DFT results

Formula & Symmetry & Case & Functional & Frequency ω at which the normalized cumulative κL of 100 nm grains reaches 50% [cm⁻¹] & Frequency ω at which the normalized cumulative κL of 100 nm grains reaches 90% [cm⁻¹] \\
\hline
AuAl5Te8 & P-42m, tetragonal & at T = 300 K & r2SCAN+rVV10 & 59 & 277 \\